{"compound": "amorphous In-Ga-Zn-O (In:Ga:Zn = 1:3:6)", "system": "O atom (bonded to 3 In and 1 Zn at 2.03 to 2.34 Å), pristine structure from quench run 7", "method": "r2SCAN with semicore states", "remark": "such values missed their lab check; a learned potential made the glass", "quadrupole coupling C_Q of ¹⁷O [MHz]": 4.37}
{"compound": "amorphous Ga-Zn-O with Ga:Zn = 1:1", "system": "O atom (bonded to 3 Ga and 1 Zn; to 2 Ga and 1 Zn without the defect; 2.44 Å from the defect) at an O vacancy holding two H (charge 0; as two H on metals; the missing O was bonded to 2 Ga and 1 Zn; nearest metals Ga at 1.8 Å, Ga at 1.9 Å, Zn at 2.4 Å, Zn at 2.6 Å and Ga at 3.4 Å)", "method": "LAK on r2SCAN geometries", "remark": "such values missed their lab check; a learned potential made the glass; includes a lasting rearrangement of the glass", "quadrupole coupling C_Q of ¹⁷O [MHz]": 2.56}